First-principles data

- Si2N2O (Cmc21), (010) face, 5.5 Å film: PBEsol+D3 ionization potential (IP) 6.42 eV